DFT results

crystal	space group	case	experiment	method	remark	result
TiSnPtS$_{6}$	Cm	neutral interstitial Ti, 27-atom cell	-	r2SCAN+rVV10	-	largest host-atom relaxation distance 0.402 Å
CrCo$_{5}$	-	(100)-oriented film, about 7 Å thick ({110} on the underlying cubic axes), with Rh for the outermost Co	-	DFT (PBEsol)	doubtful	mean nearest-neighbor separation 2.424 Å; distance between the outermost atomic planes 6.237 Å; distance from a substituted site to the nearest host atom in the film 2.457 Å
CaLa$_{3}$Fe$_{4}$O$_{12}$	Pm	neutral O-site vacancy (site 5 of 8), 40-atom cell, from the pure elements	-	r2SCAN+rVV10	doubtful: it includes the strain energy of another functional's geometry	energy of formation 3.59 eV
In$_{2}$Al$_{2}$AsSb$_{3}$	P1	neutral Al-site vacancy (next to 2 As and 2 Sb), 32-atom cell	-	HSE06 hybrid DFT	-	calculated largest gap near E$_{F}$ 1.052 eV; calculated ε(lowest unoccupied) − ε(highest occupied) 0.000 eV
Y$_{4}$SiAs$_{2}$Se	I$\bar{4}$m2	substitutional Sb impurity at the Se site, 1 in 8	-	r2SCAN-L	-	electronic DOS in a window of about ±0.4 eV centered on the Fermi energy 0.232 states/eV per atom
ZrWMoN$_{2}$	Cc	neutral B interstitial, 30-atom cell, from the pure elements	-	HSE06 hybrid DFT	doubtful: it includes the strain energy of another functional's geometry	energy of formation 0.48 eV
PdS	P4$_{2}$/mmc	(101) surface, 9.1 Å film	-	r2SCAN+rVV10	-	ionization energy 5.69 eV
La5Ru2Au	Fmmm	neutral Au vacancy, 32-atom cell, from the pure elements	-	DFT (PBEsol)	-	energy of formation 2.27 eV
Nb8Pd	I4/mmm	neutral H interstitial, 27-atom cell, Pd-rich	-	r2SCAN meta-GGA	-	energy of formation -0.34 eV
MgZn3Mo4O16	C2	-	-	HSE06 hybrid DFT	-	mixing energy relative to ZnMoO$_{4}$ and MgMoO$_{4}$ in the P2/c structure -0.173 meV/atom
Ta$_{2}$MoPd	P4/mmm	-	-	PET-OMat-S (machine-learned potential)	-	stiffness matrix element C44 74.28 GPa; isotropic Poisson ratio (VRH) 0.347; polycrystalline P-wave velocity 4.630 km s⁻¹; speed of sound (shear waves, polycrystal) 2.243 km s⁻¹; Debye temperature derived from elastic moduli 292.7 K
orthorhombic MgSiN$_{2}$	Pna2$_{1}$	substitutional Rh impurity at the Mg site, 1 in 8	-	TASK	-	net spin magnetic moment per cell 0.999 μB; maximum spin magnetic moment on a single atom 0.701 μB
orthorhombic Ga$_{2}$Se$_{3}$	Imm2	substitutional Cd impurity at the Ga site, 1 in 18	-	r2SCAN meta-GGA	-	unit cell dimension a 3.836 Å; length of lattice vector b 11.72 Å; lattice parameter c 5.679 Å; average distance from the dopant site to its 4 nearest neighbors 2.615 Å; relative change in volume per atom 0.892 %
BaAu$_{2}$InSn	P4/nmm	(110) surface, 4.9 Å film	-	HSE06 hybrid DFT	doubtful: it includes the strain energy of another functional's geometry	surface formation energy 0.59 J/m2
Ca$_{3}$LaPd$_{4}$	P4/mmm	substitutional Y impurity at the La site, 1 in 4	-	r2SCAN meta-GGA	-	substitution energy -0.26 eV
Mo$_{2}$C	P$\bar{3}$1m	-	-	HSE06 hybrid DFT	-	electronic DOS in a window of about ±0.2 eV centered on the Fermi energy 0.503 states/eV per atom
V$_{15}$Al	Pm$\bar{3}$m	neutral vanadium-site vacancy (site 3 of 4), 32-atom cell	-	DFT (PBEsol)	-	electronic DOS in a window of about ±0.4 eV centered on the Fermi energy 1.386 states/eV per atom
Pt3GeBi5	P31m	-	-	DFT (PBEsol)	doubtful	electronic DOS in a window of about ±0.2 eV centered on the Fermi energy 0.474 states/eV per atom
Cu5P2	Ibam	(110) surface, 10.2 Å film	-	HSE06 hybrid DFT	-	calculated energy band gap 0.00 eV
Zr5Ru6Al	Immm	neutral Ru-on-Zr antisite (site 3 of 3), 24-atom cell, from the pure elements	-	r2SCAN meta-GGA	-	energy of formation 3.01 eV
Tl$_{2}$SiSe$_{3}$	P$\bar{1}$	neutral Se antisite on the Tl site (8-fold site), 36-atom cell	undoped Tl2SiSe3 (phase not stated): band gap = 2.1 eV	HSE06 hybrid DFT	doubtful: a hybrid seldom loses a moment, so this one has probably kept a false state from its start	calculated largest gap near E$_{F}$ 1.803 eV; calculated ε(lowest unoccupied) − ε(highest occupied) 0.000 eV; net spin magnetic moment per cell 0.000 μB; maximum spin magnetic moment on a single atom 0.000 μB
Nb$_{3}$Pd	-	(010)-oriented film, about 9 Å thick ({110} on the underlying cubic axes), with Zr for the outermost Nb	-	DFT (PBEsol)	-	calculated energy band gap 0.00 eV
LaPt$_{3}$PdB	P$\bar{3}$1m	neutral Pt antisite on the B site, 36-atom cell	-	r2SCAN meta-GGA	-	electronic DOS in a window of about ±0.4 eV centered on the Fermi energy 0.379 states/eV per atom
CoNi$_{2}$Cu$_{2}$Al$_{5}$	P4mm	(110) surface, 6.1 Å film	-	r2SCAN meta-GGA	-	mean nearest-neighbor separation 2.469 Å; separation of the film's two opposite outermost atomic planes 4.356 Å; smallest interatomic separation 2.370 Å
α-V$_{2}$O$_{5}$	Pmmn	-	a = 11.51, c = 4.37 Å (single crystal, on the paper's own axes)	r2SCAN meta-GGA	-	unit cell dimension a 3.541 Å; length of lattice vector b 11.52 Å
IrCo2Ni2Al5	P4mm	(110) surface, 8.2 Å film	-	r2SCAN+rVV10	-	electronic DOS in a window of about ±0.2 eV centered on the Fermi energy 0.407 states/eV per atom; spin polarization ratio near the Fermi energy 14.96 %; maximum spin magnetic moment on a single atom 1.165 μB
HfTaVC$_{2}$	R3m	neutral Hf-site vacancy, 35-atom cell, from the pure elements	-	MACE-MPA-0 (machine-learned potential)	-	energy of formation 3.50 eV
UReB$_{4}$	Cmmm	-	-	SevenNet-0 (machine-learned potential)	-	volume 10.3 Å³/atom
CaMgTi4O8	Amm2	-	-	HSE06 hybrid DFT	-	volume 10.2 Å³/atom
ZrPtSi	P6$_{3}$mc	substitutional Cu impurity at the Pt site, 1 in 12	-	r2SCAN meta-GGA	-	unit cell dimension a 4.208 Å; lattice parameter c 6.677 Å; average distance from the dopant site to its 7 nearest neighbors 2.641 Å; relative change in volume per atom -0.772 %
CuIn$_{5}$	I4/mcm	substitutional Au impurity at the Cu site, 1 in 4	-	HSE06 hybrid DFT	doubtful: it includes the strain energy of another functional's geometry	substitution energy -0.54 eV
Bi$_{2}$Se$_{2}$Te	Immm	(010) surface, 8.7 Å film	-	HISS+SOC	-	electron affinity χ 5.25 eV